TaNbP2 in P-6 by DFT-PBEsol → energy of formation -0.4 eV per atom
Ba2TiZrO6 in P4mm by DFT-PBEsol → volume 14 Å³ per atom